Simulation summary

According to DFT-LDA, a sheet of ZrHfS2Te2 (Cm) (1-layer) has a vacuum work function of 5.23 eV.